DFT results

[r2SCAN+rVV10] amorphous SiO2 with 4.1 OH per nm², reaction [C2H3O2]* + Ru(EtCp)2 → EtCp* + [C2H3O2]Ru(EtCp) (Ru(EtCp)2 = bis(ethylcyclopentadienyl)ruthenium) at a full inhibitor layer of acetic acid (bound by AcOH + OH* → C2H3O2* + H2O; 3.4 per nm²), 1.45 nm² cell (remark: not checked against measurements; from a constrained structure, not a true saddle; one patch of a glass that a learned potential made; the slab has a lower form): transition-state energy (relative to the separated reactants) = 2.32 eV, activation barrier (from the adsorbed state) = 3.13 eV
[optB88-vdW//r2SCAN+rVV10] bare (100) face of TiN, reaction [C4H9O3P]H* + Ru(EtCp)(dmpd) → [C4H9O3P]Ru(EtCp)* + Hdmpd (Ru(EtCp)(dmpd) = (2,4-dimethylpentadienyl)(ethylcyclopentadienyl)ruthenium) at a full inhibitor layer of butylphosphonic acid (bound by BuPO3H2 → PC4H10O3* + ½ H2; 5.6 per nm²), less one molecule per cell,, 1.78 nm² cell (remark: not checked against measurements; from a constrained structure, not a true saddle): transition-state energy (relative to the separated reactants) = 3.54 eV, activation barrier (from the adsorbed state) = 4.46 eV
[r2SCAN+rVV10] pristine W(110), reaction Mo(CO)6 → Mo(CO)6* (between the inhibitors) at a full inhibitor layer of bis(dimethylamino)dimethylsilane (bound by SiMe2(NMe2)2 → SiC4H12N* + C2H6N*; 1.3 per nm²), 1.48 nm² cell (remark: not checked against measurements; the inhibitors move aside, over an unknown barrier; the top may be a constrained point on the way into the layer): transition-state energy (relative to the separated reactants) = -0.27 eV, activation barrier (from the adsorbed state) = 0.19 eV
[r2SCAN+rVV10] amorphous Si3N4 with 4.3×10¹⁴ cm⁻² NH2 and 4.3×10¹⁴ cm⁻² NH, reaction Mo(PhEt)2 → Mo(PhEt)* + PhEt (Mo(PhEt)2 = bis(ethylbenzene)molybdenum) at a full inhibitor layer of acetic acid (bound by AcOH + NH2* → C2H3O2* + NH3; 4.3 per nm²), less one molecule per cell,, 1.16 nm² cell (remark: not checked against measurements; from a constrained structure, not a true saddle; its edge-sharing tetrahedra may be unusually reactive; one patch of a glass that a learned potential made; the slab has a lower form; the true top may be higher): transition-state energy (relative to the separated reactants) = 0.89 eV, activation barrier (from the adsorbed state) = 1.96 eV, shift of the transition-state energy by the inhibitor (inhibited less uninhibited surface, each at its best site) = 0.09 eV
[rev-vdW-DF2 on r2SCAN+rVV10 geometries] porous OSG (SiCOH) with CH3/Si = 2/3 (Si27C18O45H54 cell), reaction Si-O + HBr → Si-Br + H-O of one molecule with one Si-O bond, lowest found in a search over such bonds (remark: barely checked against measurements; the glass is a bond-switching model; probably about 0.2 eV too low, to judge by coupled cluster on molecules): transition-state energy (relative to the free gas and the empty glass) = 0.71 eV
[rev-vdW-DF2//r2SCAN+rVV10] pristine Mo(110), reaction MoO2(acac)2 → MoO(acac)2* + O* (MoO2(acac)2 = bis(acetylacetonato)dioxomolybdenum) at a full inhibitor layer of butanethiol (bound by BuSH → C4H9S* + ½ H2; 5.9 per nm²), 1.54 nm² cell (remark: not checked against measurements; from a constrained structure, not a true saddle): transition-state energy (relative to the separated reactants) = 5.25 eV, activation barrier (from the adsorbed state) = 5.94 eV, shift of the transition-state energy by the inhibitor (inhibited less uninhibited surface, each at its best site) = 10.96 eV
[r2SCAN+rVV10] amorphous Al2O3 with 7.2 OH/nm², reaction O-H* + WCl5 → O-WCl4* + HCl at a full inhibitor layer of aniline (bound by aniline + OH* → C6H6N* + H2O; 4.5 per nm²), less one molecule per cell,, 1.11 nm² cell (remark: not checked against measurements; a surface atom is drawn up, over an unknown barrier; an unconfirmed saddle; one patch of a glass that a learned potential made; the slab has a lower form): transition-state energy (relative to the separated reactants) = 1.20 eV, activation barrier (from the adsorbed state) = 1.88 eV, shift of the transition-state energy by the inhibitor (inhibited less uninhibited surface, each at its best site) = 2.60 eV
[r2SCAN+rVV10] bare Ru(0001), reaction Hf(MeCp)2Me(OMe) → Hf(MeCp)2(OMe)* + Me* (Hf(MeCp)2Me(OMe) = methoxo(methyl)bis(methylcyclopentadienyl)hafnium) at a full inhibitor layer of ethanol (bound by EtOH → C2H5O* + ½ H2; 5.7 per nm²), 1.57 nm² cell (remark: not checked against measurements; an unconfirmed saddle; the inhibitors move aside, over an unknown barrier): transition-state energy (relative to the separated reactants) = 1.84 eV, activation barrier (from the adsorbed state) = 2.44 eV, shift of the transition-state energy by the inhibitor (inhibited less uninhibited surface, each at its best site) = 3.55 eV
[HSE06-D3(BJ)//r2SCAN+rVV10] amorphous TiO2 with 4.1 OH/nm², reaction O-H* + Ru(EtCp)2 → O-Ru(EtCp)* + EtCpH (Ru(EtCp)2 = bis(ethylcyclopentadienyl)ruthenium) at a full inhibitor layer of aniline (bound by aniline + OH* → C6H6N* + H2O; 2.7 per nm²), less one molecule per cell,, 1.46 nm² cell (remark: not checked against measurements; an unconfirmed saddle; one patch of a glass that a learned potential made): transition-state energy (relative to the separated reactants) = 1.09 eV, activation barrier (from the adsorbed state) = 2.37 eV, shift of the transition-state energy by the inhibitor (inhibited less uninhibited surface, each at its best site) = 0.75 eV
[HSE06-D3(BJ)//r2SCAN+rVV10] hydroxylated m-ZrO2(-111), bridging OH coverage 4.5 nm⁻², reaction O-H* + HfCl4 → O-HfCl3* + HCl at a full inhibitor layer of acetylacetone (enol) (bound by Hacac + OH* → C5H7O2* + H2O; 3.0 per nm²), less one molecule per cell,, 1.33 nm² cell (remark: not checked against measurements; a lower path may exist; the reference layer relaxed to a lower form; the top may be a constrained point on the way into the layer): transition-state energy (relative to the separated reactants) = -1.33 eV, shift of the transition-state energy by the inhibitor (inhibited less uninhibited surface, each at its best site) = 1.48 eV
[PBE0-D3(BJ) on r2SCAN+rVV10 geometries] amorphous SiOCN (hydrogen content 11 at.%, cell composition Si40O40N18C10H14), reaction Si-N + HF → Si-F + H-N of one molecule with one Si-N bond, lowest found in a search over such bonds (remark: barely checked against measurements; the glass is a bond-switching model; probably about 0.2 eV too low, to judge by coupled cluster on molecules; the molecule may have easier ways to react): transition-state energy (relative to the free gas and the empty glass) = 0.02 eV
[r2SCAN+rVV10] OH-terminated a-WO3 (4.1 OH/nm²) as a model for tungsten native oxide, reaction O-H* + MoO2Cl2 → O-MoO2Cl* + HCl at a full inhibitor layer of bis(dimethylamino)dimethylsilane (bound by SiMe2(NMe2)2 + 2 H* → SiC4H13N* + C2H7N; 2.0 per nm²), less one molecule per cell,, 1.46 nm² cell (remark: not checked against measurements; from a constrained structure, not a true saddle; one patch of a glass that a learned potential made): transition-state energy (relative to the separated reactants) = -0.80 eV, activation barrier (from the adsorbed state) = 0.63 eV, shift of the transition-state energy by the inhibitor (inhibited less uninhibited surface, each at its best site) = -0.51 eV
[r2SCAN+rVV10] pristine Cu(111), reaction [C5H4N]* + HfCp(NMe2)3 → NMe2* + [C5H4N]Hf(C5H5)(NMe2)2* (HfCp(NMe2)3 = (cyclopentadienyl)tris(dimethylamido)hafnium) at a full inhibitor layer of pyridine (bound by pyridine → C5H4N* + ½ H2; 4.7 per nm²), less one molecule per cell,, 1.48 nm² cell (remark: not checked against measurements; a surface atom is drawn up, over an unknown barrier; from a constrained structure, not a true saddle): transition-state energy (relative to the separated reactants) = 2.60 eV, activation barrier (from the adsorbed state) = 3.53 eV
[rev-vdW-DF2//r2SCAN+rVV10] pristine Co(0001), reaction MoO2Br2 → MoOBr2* + O*, 0.84 nm² cell (remark: r2SCAN+rVV10 missed its lab check on barriers; from a constrained structure, not a true saddle): transition-state energy (relative to the separated reactants) = -1.94 eV
[rev-vdW-DF2//r2SCAN+rVV10] amorphous HfO2 with 6.7 OH/nm², reaction O-H* + Hf(NMe2)4 → O-Hf(NMe2)3* + HNMe2 (Hf(NMe2)4 = tetrakis(dimethylamido)hafnium) at a full inhibitor layer of (dimethylamino)trimethylsilane (bound by SiMe3(NMe2) + H* → SiC3H9* + C2H7N; 2.5 per nm²), less one molecule per cell,, 1.19 nm² cell (remark: not checked against measurements; from a constrained structure, not a true saddle; one patch of a glass that a learned potential made): transition-state energy (relative to the separated reactants) = -0.62 eV, shift of the transition-state energy by the inhibitor (inhibited less uninhibited surface, each at its best site) = 1.05 eV
[r2SCAN on r2SCAN+rVV10 geometries] MgSiO3 in non-crystalline form, reaction Si-O + NH3 → Si-NH2 + H-O of one molecule with one Si-O bond, at one 1.63 Å bond picked as typical, with the attacked Si bonded to 4 O, and the leaving O to 2 Si at an angle of 125° to the bond (remark: barely checked against measurements; a learned potential made the glass; other bonds change too; probably about 0.2 eV too low, to judge by coupled cluster on molecules; the search is unsure in glasses with a metal): transition-state energy (relative to the free gas and the empty glass) = 3.03 eV
[rev-vdW-DF2//r2SCAN+rVV10] amorphous Ta2O5 with 4.7 OH/nm², reaction O-[C4H12NSi]* + HfCl4 → O-HfCl3* + [C4H12NSi]Cl at a full inhibitor layer of bis(dimethylamino)dimethylsilane (bound by SiMe2(NMe2)2 + H* → SiC4H12N* + C2H7N; 3.1 per nm²), less one molecule per cell,, 1.27 nm² cell (remark: not checked against measurements; one patch of a glass that a learned potential made; the slab has a lower form): transition-state energy (relative to the separated reactants) = 0.95 eV, reaction energy (from the separated reactants to the adsorbed products) = -0.36 eV
[optB88-vdW//r2SCAN+rVV10] Cl-capped silicon (100)-(2×1) surface, one Cl on each atom of the dimers, reaction Cl* + Si2H6 → SiH3* + SiH3Cl, 1.18 nm² cell (remark: r2SCAN+rVV10 missed its lab check on barriers; a higher saddle may lie on the way; the saddle covers only part of the step): transition-state energy (relative to the separated reactants) = 1.99 eV
[r2SCAN on r2SCAN+rVV10 geometries] Si36F8O68 model of FSG (SiOF) containing 7 atom % F, reaction Si-F + H2O → Si-OH + HF of one molecule with one Si-F bond, lowest found in a search over such bonds (remark: barely checked against measurements; the glass is a bond-switching model; probably about 0.2 eV too low, to judge by coupled cluster on molecules): transition-state energy (relative to the free gas and the empty glass) = 0.82 eV
[r2SCAN+rVV10] model ruthenium native oxide, disordered RuO2 on Ru(0001), OH density 3.8 per nm², reaction Ru(tmm)(CO)3 → Ru(tmm)(CO)2* + CO (Ru(tmm)(CO)3 = tricarbonyl(trimethylenemethane)ruthenium) at a full inhibitor layer of bis(dimethylamino)dimethylsilane (bound by SiMe2(NMe2)2 + H* → SiC4H12N* + C2H7N; 1.9 per nm²), less one molecule per cell,, 1.57 nm² cell (remark: not checked against measurements; an unconfirmed saddle; one patch of a glass that a learned potential made): transition-state energy (relative to the separated reactants) = 0.80 eV, activation barrier (from the adsorbed state) = 1.73 eV, shift of the transition-state energy by the inhibitor (inhibited less uninhibited surface, each at its best site) = 0.48 eV